| crystal | space group | case | theory | remark | result |
|---|---|---|---|---|---|
| S5SeSr6 | C2/m | interstitial sulfur (S(i)), in the growth that favours it most | r2SCAN+rVV10 with HSE06 band edges | - | formation energy with Fermi level in mid gap 1.59 eV |
| Sc3GaTe6 | Cmc21 | N on Te's site, site 8b at 0.16 0.04 0.3, in the growth that favours it most | r2SCAN+rVV10 with HSE06 band edges | - | formation energy with Fermi level at valence band top (charge +1) 1.50 eV; formation energy with Fermi level at valence band top (charge -1) 2.08 eV |
| HfO2 | Pca21 | Zr on Hf's site next to interstitial O | HSE06 hybrid DFT | - | net spin moment (charge 0) 0 μB; net spin moment (charge -2) 0 μB |
| Rb3Sb2Br9 | P-3m1 | (10-11) surface, ending in half a plane of Br over RbBr | r2SCAN+rVV10 | - | calculated gap at face 1.97 eV |
| zinc-blende SZn | - | sulfur-site silicon (Si(S)) | DD-RSH-CAM | - | transition level above valence band (+1/0) 1.72 eV; transition level below conduction band (+1/0) 2.36 eV; transition level above valence band (0/-1) 2.36 eV; transition level below conduction band (0/-1) 1.73 eV; transition level above valence band (-1/-2) 3.24 eV; transition level below conduction band (-1/-2) 0.85 eV |
| AgF6MgY | P42nm | fluorine vacancy (V(F)), site 4c at 0.17 0.17 0.51, in the growth that favours it most | r2SCAN with HSE06 band edges | further charges may be stable | formation energy with Fermi level in mid gap 2.54 eV |
| Sr2NiReO6 | I4/m | (101) surface, ending in half a plane of Ni over O | r2SCAN meta-GGA | - | outer atoms move out from slab middle (Ni) -0.61 Å |
| rutile O2Sn | - | niobium–vacancy complex (Nb(Sn)–V(Sn)) | r2SCAN meta-GGA | Nb_Sn–v_Sn(+1) can rearrange into a lower defect; the host may rearrange around Nb_Sn–v_Sn(+1); the host may rearrange around Nb_Sn–v_Sn(0); Nb_Sn–v_Sn can rearrange into a lower defect | transition level above valence band (+1/0) 0.33 eV |
| Nb2O3F3 | R-3m | (10-11) surface, ending in half a plane of OF2 over Nb | r2SCAN meta-GGA | - | tensile surface stress averaged over directions -0.5 N/m |
| CdMg2Te5Zn2 | I-4m2 | tellurium-site fluorine (F(Te)), site 4f at 0 0.5 0.65, in the growth that favours it most | r2SCAN+rVV10 with HSE06 band edges | - | formation energy with Fermi level at valence band top (charge +1) 0.44 eV; formation energy with Fermi level at valence band top (charge -1) 3.74 eV; formation energy with Fermi level at valence band top (charge -2) 6.55 eV; formation energy with Fermi level at valence band top (charge -3) 8.97 eV |
| zinc-blende GaSb | F-43m | Sb vacancy, in the growth that favours it most | r2SCAN+rVV10 with HSE06 band edges | further charges may be stable | formation energy with Fermi level in mid gap 2.74 eV |
| brannerite-type CuO6V2 (111) | C2/m | top layer O, then 2 O | r2SCAN meta-GGA | - | outer atoms move out from slab middle (O) 0.76 Å |